Simulation summary

According to r2SCAN ΔSCF on r2SCAN+rVV10 geometries, a Pt atom (bonded to 5 C, and to N of the surface) of intact adsorbed Pt(MeCp)Me3 on beta-Si3N4 (0001) (clean surface) (θ = 0.67 nm⁻²) (remark: not checked against measurements; the surface is metastable, as it has a lower form; partly dissociated, with a bond stretched by over 18%; at best metastable, as a reacted form is lower; less sure for a transition metal in a compound) has a core-level Pt 4f7/2 binding-energy shift (relative to Pt bonded to 8 C in gaseous Pt(MeCp)Me3) of 0.63 eV, an initial-state part of the Pt 4f7/2 shift (relative to Pt bonded to 8 C in gaseous Pt(MeCp)Me3) of 1.85 eV and a final-state (screening) part of the Pt 4f7/2 shift (relative to Pt bonded to 8 C in gaseous Pt(MeCp)Me3) of -1.22 eV.

According to PBEsol ΔSCF on r2SCAN+rVV10 geometries, a Pt atom (in a molecule with no bond to the surface; bonded to 8 C) of intact adsorbed Pt(MeCp)Me3 on OH-terminated amorphous Al2O3 (7.2 OH nm⁻²) (θ = 0.90 nm⁻²) (remark: not checked against measurements; one small patch, and a learned potential made the glass; the surface is metastable, as it has a lower form; less sure for a transition metal in a compound) has a core-level Pt 4f7/2 binding-energy shift (relative to Pt bonded to 8 C in gaseous Pt(MeCp)Me3) of -0.66 eV.

According to PBEsol ΔSCF on r2SCAN+rVV10 geometries, a Pt atom (bonded to 4 C, and to 3 Ru of the surface) of intact adsorbed Pt(MeCp)Me3 on bare Ru(0001) (coverage 0.99 per nm²) (remark: not checked against measurements; partly dissociated, with a bond stretched by over 18%; at best metastable, as a reacted form is lower; less sure for a transition metal in a compound) has a core-level Pt 4f7/2 binding-energy shift (relative to Pt bonded to 8 C in gaseous Pt(MeCp)Me3, after adding the adsorbate-free surface's work function) of -1.42 eV.

At the RPBE ΔSCF on r2SCAN+rVV10 geometries level, a Pt atom (bonded to 4 C, and to 3 Rh of the surface) of intact adsorbed Pt(MeCp)Me3 on clean (111) surface of rhodium (θ = 1.01 nm⁻²) (remark: not checked against measurements; partly dissociated, with a bond stretched by over 18%; less sure for a transition metal in a compound) shows a core-level Pt 4f7/2 binding-energy shift (relative to Pt bonded to 8 C in gaseous Pt(MeCp)Me3, after adding the adsorbate-free surface's work function) of -1.40 eV.